Calculated properties

Mg6Bi2PN (#225) by HSE06 with spin–orbit coupling → undoped Seebeck coefficient with scattering by density of states (300 K) -857 μV/K, undoped Seebeck coefficient with scattering by density of states (600 K) -294 μV/K, undoped Seebeck coefficient with scattering by density of states (900 K) -166 μV/K
Ag3VSeS3 (#160) by r²SCAN with spin–orbit coupling (remark: The undoped crystal's own electrons and holes change the coefficient by 10 μV/K or more up to 10¹⁸ per cm³ at 600 K and up to 10¹⁹ at 900 K, and the second set's often at heavier doping and lower temperature too. Those values hang on the gap, and on giving electrons and holes the same relaxation time. r2SCAN usually makes a gap too narrow. HSE06 gives these bands a gap of 1.67 eV) → undoped Seebeck coefficient with scattering by density of states (600 K) 714 μV/K, undoped Seebeck coefficient with scattering by density of states (900 K) 494 μV/K
PrSF (#129) by r²SCAN with spin–orbit coupling → undoped Seebeck coefficient with scattering by density of states (900 K) -898 μV/K
Bi6GeTe10 (#166) by r²SCAN with spin–orbit coupling (remark: The undoped crystal's own electrons and holes change the coefficient by 10 μV/K or more up to 10¹⁹ per cm³ at 300 K, up to 10²⁰ at 600 K and up to 10²⁰ at 900 K, and the second set's often at heavier doping and lower temperature too. Those values, of which some even have their sign reversed, hang on the gap, and on giving electrons and holes the same relaxation time. r2SCAN usually makes a gap too narrow. HSE06 gives these bands a gap of 0.02 eV) → undoped Seebeck coefficient with scattering by density of states (300 K) -27 μV/K, undoped Seebeck coefficient with scattering by density of states (600 K) -58 μV/K, undoped Seebeck coefficient with scattering by density of states (900 K) -69 μV/K
B20 RhSn by r²SCAN with spin–orbit coupling (remark: The undoped crystal's own electrons and holes change the coefficient by 10 μV/K or more up to 10²¹ per cm³ at 300 K, up to 10²¹ at 600 K and up to 10²¹ at 900 K, and the second set's often at heavier doping and lower temperature too. Those values hang on the overlap, and on giving electrons and holes the same relaxation time. HSE06 gives these bands no gap) → undoped Seebeck coefficient with scattering by density of states (300 K) -10 μV/K, undoped Seebeck coefficient with scattering by density of states (600 K) -34 μV/K, undoped Seebeck coefficient with scattering by density of states (900 K) -44 μV/K
Sb2AsSe2 (#12) by HSE06 with spin–orbit coupling → undoped Seebeck coefficient with scattering by density of states (300 K) -137 μV/K, undoped Seebeck coefficient with scattering by density of states (600 K) -65 μV/K, undoped Seebeck coefficient with scattering by density of states (900 K) -53 μV/K
InGaTe3 (#9) by HSE06 with spin–orbit coupling → undoped Seebeck coefficient with scattering by density of states (600 K) 417 μV/K, undoped Seebeck coefficient with scattering by density of states (900 K) 203 μV/K
SrGa2Te4 (Cccm) by HSE06 with spin–orbit coupling → undoped Seebeck coefficient with scattering by density of states (600 K) -686 μV/K, undoped Seebeck coefficient with scattering by density of states (900 K) -488 μV/K